[Ni(CO3)(H2O)4] in water, octahedral, triplet, ligand bound by 2 O; ligand, in any protonation state: carbonate | B3LYP-D4/C-PCM with 12 explicit outer waters | avg. d(Ni–O_ligand): 2.102 angstrom | d_avg(Ni–OH₂): 2.105 angstrom | number of hydrogen bonds accepted from the solute by outer-shell water molecules: 8 | number of H-bonds accepted from outer-shell waters: 7
amorphous InGaZnO4 of low density (4.75 g/cm³), 96 O atoms, defect-free, quenched sample 6 | r²SCAN (remark: not checked against measurements; a learned potential made the glass) | initial-state O 1s core-electron binding energy (CEBE) relative to the mean of all O atoms, averaged across the 7 with bonds to 3 In: -0.16 eV | average initial-state chemical shift in O 1s binding energy for the 4 atoms coordinated to 3 In and 1 Zn, with respect to the mean over all oxygen atoms: 0.35 eV | average initial-state chemical shift in O 1s binding energy for the 10 atoms coordinated to 1 In and 2 Ga, with respect to the mean over all oxygen atoms: 0.26 eV | mean initial-state O 1s BE of the 17 atoms with a first shell of 1 In, 1 Ga and 1 Zn minus that of all O atoms: -0.07 eV | mean initial-state O 1s BE of the 4 atoms with a first shell of 1 In, 1 Ga and 2 Zn minus that of all O atoms: 0.38 eV | average initial-state chemical shift in O 1s binding energy for the 3 atoms coordinated to 1 In and 2 Zn, with respect to the mean over all oxygen atoms: -0.45 eV
the intermediate in the aqueous cleavage of the Si-Si bond of Si(GeH3)2(OH)-SiH3 (a cluster model of SiGe) by water, 3 further explicit waters, in pure water, direct path with no adduct; at this point: with the bond broken and a new group on the center | B3LYP-D4/C-PCM | r(Si–Si_leaving): 4.184 angstrom
gas-phase dissociative ionization e⁻ + AsMe → As⁺ + CH3 + 2 e⁻ | PBE0-D3(BJ)//ωB97X-D3(BJ) (remark: not checked against measurements; an atom's spin-orbit lowering may be too small) | thermochemical onset at 0 K: 12.24 eV
SiCl3F adsorbed on C54-TiSi2(111) with Si termination | rev-vdW-DF2 | ΔE_ZPE,ads: 0.02 eV | net QTAIM charge on the adsorbate: -0.05 e | work-function difference between the surface with and without the adsorbate, one adsorbate per 1.36 nm²: 0.09 eV | ω_max of the adsorbate (harmonic): 898 cm-1
anatase TiO2:Ba,Ta (1 Ba and 2 Ta at Ti sites, 8-formula-unit cell), lowest arrangement found, stress-free, space group P2, the ideal anatase cell's axes a ≤ b, single domain at 0 K and fixed strain | r2SCAN+rVV10 with PBEsol's Born charges and ε∞ (remark: this method missed its lab check) | b-axis relative permittivity between −1 and +1 MV/cm: 35.5 | induced polarization along b at 1 MV/cm (stiffer sense): 2.81 μC/cm2 | stored energy density at 1 MV/cm along the b axis for the stiffer field polarity: 1.37 J/cm³ | induced polarisation along the b axis at 1 MV/cm (softer polarity): 3.31 μC/cm2 | stored energy density U under an electric field of 1 MV/cm in the more polarizable sense along b: 1.70 J/cm³
substrate-free ultrathin film of anatase-type TiO2 (parent space group I41/amd, (112) orientation, 6 cation layers), with 3 H2O taken up on each face per 29 Å² cell | r2SCAN+rVV10 (remark: not checked against measurements; some molecules are loosely bound and turn easily; sensitive to the arrangement of H; the k-mesh can miss a band edge) | mean ionization potential (IP) of the top and bottom surfaces: 7.08 eV | electron affinity averaged over both surfaces: 4.38 eV | computed VBM–CBM gap (counting any surface states): 2.70 eV
substitutional N on the O site in amorphous In-Zn-O (In:Zn = 1:2), at an O site originally bonded to Zn at 1.95 Å, Zn at 1.98 Å, In at 2.17 Å, In at 2.28 Å | r²SCAN (remark: a learned potential made the glass; not checked against measurements, and a related check on crystals missed; the RPA puts such levels lower in energy; one site in one model; in a larger cell the conduction band may take its electrons) | (+/−) transition level below the conduction band: 0.21 eV
F + V system (two neutral atoms in free space), lowest electronic state found, the interaction energy over the bare nuclei's repulsion | scalar-relativistic r2SCAN (remark: not checked against measurements) | φ(r = 0.4 Å): 0.121 | φ(r = 0.45 Å): 0.0982 | φ(r = 0.5 Å): 0.0784 | φ(r = 0.6 Å): 0.0492
fcc Al Σ3 (33-1)/(1 1 13) [1-10] asymmetric tilt grain boundary | r²SCAN (remark: not checked against measurements; a lower structure may exist; the cut leaves faces that lie above the crystal's plain ones) | separation work: 1.86 J/m2
fcc Ir Σ3(111)[1-10] symmetrical tilt grain boundary with S solute, one solute atom per 0.77 nm² | RPBE (remark: only its sign in r2SCAN was checked against measurements) | Rice-Wang change in cleavage work per impurity atom (negative when embrittling), impurity at its minimum-energy site on either cleaved surface: -4.47 eV
Ca3Au [Pnma], r2SCAN structure, axes c < a < b | r²SCAN | average carrier speed at the Fermi level: 3.76 ×10⁵ m/s
amorphous In-Ga-Zn oxide (In:Ga:Zn = 5:1:6), Zn atom (bonded to 4 O; 2.41 Å from the defect) at interstitial H (charge -1; as a hydroxyl; nearest metals Zn at 2.4 Å, Zn at 2.5 Å, In at 2.7 Å, Zn at 2.9 Å and Zn at 3.3 Å) | r²SCAN (remark: not checked against measurements; a learned potential made the glass; it may ionize in a larger cell; metals trap two of the electrons, and in HSE06 such forms are almost never as stable as charge +1; without the cell's charged background, about 0.2 eV higher per unit of positive charge; with the core hole its sign may differ) | ΔEB(Zn 1s, initial state) with respect to the pristine-film Zn average: 0.08 eV | Zn 1s binding energy shift without final-state effects, relative to the same atom in the absence of the defect: 0.05 eV
bixbyite indium oxide [Ia-3], Hf_In, C2-symmetric In site, charge +1, no free-carrier scattering, 1e20 defects/cm³ | r2SCAN + T-matrix and Boltzmann transport (remark: this method missed its lab check on dopants that give free carriers) | LTC at 300 K with the defect modelled solely by its mass difference ΔM: 12.9 W/m·K
TiGeSb [P4/nmm], r2SCAN structure | LAK + Boltzmann transport with a constant mean free path (remark: not checked against measurements) | transverse orbital magnetoresistance Δρ/ρ at Bλ = 100 T nm (averaged over three axes): 1.1 % | transverse orbital magnetoresistance Δρ/ρ at Bλ = 1000 T nm (averaged over three axes): 37 % | orbital Δρ∥/ρ0 averaged over three axes at Bℓ = 100 T·nm: 0.49 % | orbital Δρ∥/ρ0 averaged over three axes at Bℓ = 1000 T·nm: 14 %
gas-phase reaction Ir(EtCp)(chd) + NH3 → Ir(NH2)(chd) + EtCpH, chd: 1,3-cyclohexadiene | CCSD(T)//PBE0-D3(BJ) (remark: not checked against measurements) | reaction enthalpy at 298 K: 196.3 kJ mol⁻¹